Task: estimate the MACE-MPA-0 (machine-learned potential) result for W₂CoPtSi₂ (R3̄m) (remark: doubtful: it relaxed to a cell whose proportions differ from the given one's by over 8%; without LO-TO splitting).
Answer: highest zone-center phonon frequency 302 cm-1

Q: What does DFT-PBEsol give for CoCu₃ (I4/mmm) (remark: without LO-TO splitting)?
A: The highest zone-center phonon frequency is 276 cm-1.

Q: What does DFT-r2SCAN give for Ga8Te3Se (Amm2) (remark: without LO-TO splitting)?
A: The highest zone-center phonon frequency is 136 cm-1.

Q: What does DFT-r2SCAN give for ZnSnCl₆ (P312) (remark: without LO-TO splitting)?
A: The highest zone-center phonon frequency is 309 cm-1.

Task: estimate the DFT-PBEsol result for Cr₃AlN₂ (P6₃/mmc) (remark: without LO-TO splitting).
Answer: highest zone-center phonon frequency 635 cm-1

Task: estimate the SevenNet-0 (machine-learned potential) result for Ba₄CoCuSi₆ (Fmm2) (remark: without LO-TO splitting).
Answer: highest zone-center phonon frequency 323 cm-1

Q: What does DFT-r2SCAN give for Pb₄Ga₄GeS₁₂ (P4̄2₁c) (+3.6% biaxial (001) strain at constant perpendicular cell length) (remark: without LO-TO splitting)?
A: The highest zone-center phonon frequency is 380 cm-1.

Q: What does rVV10 give for C₃₂H₃₄N₂O₂S₂ (P1̄) (pressurized to 1.5 GPa) (remark: doubtful: the cell isn't fully relaxed; without LO-TO splitting)?
A: The highest zone-center phonon frequency is 3165 cm-1.

Q: What does SevenNet-0 (machine-learned potential) give for YMn₃Zn₉ (C2/m) (remark: not the ground state; without LO-TO splitting)?
A: The highest zone-center phonon frequency is 221 cm-1.

Q: What does PET-OMat-S (machine-learned potential) give for Ta₃Ir₃Ge₂Si (P6̄2m) (remark: without LO-TO splitting)?
A: The highest zone-center phonon frequency is 386 cm-1.

Q: What does DFT-PBEsol give for Al₅SeS₄ (Immm) (remark: without LO-TO splitting)?
A: The highest zone-center phonon frequency is 289 cm-1.

Q: What does DFT (LDA) give for InNiSb (F4̄3m) (remark: without LO-TO splitting)?
A: The highest zone-center phonon frequency is 163 cm-1.

Task: estimate the PET-OMAD-S (machine-learned potential) result for PbHgSe2 (P-3m1) (remark: without LO-TO splitting).
Answer: highest zone-center phonon frequency 139 cm-1

Task: estimate the DFT-PBEsol result for K₂PbI₄ (Imma) (remark: without LO-TO splitting).
Answer: highest zone-center phonon frequency 174 cm-1

Q: What does PET-OMat-S (machine-learned potential) give for HfZr₂Pt₄Ge₄ (Immm) (remark: without LO-TO splitting)?
A: The highest zone-center phonon frequency is 282 cm-1.

Q: What does DFT-PBEsol give for Pb₄CdSnS₆ (P2/m) (remark: without LO-TO splitting)?
A: The highest zone-center phonon frequency is 238 cm-1.